Calculations on CaI2·2H2O (C2/m) with r2SCAN+rVV10 yield an atomic volume of 19.6 Å^3/atom.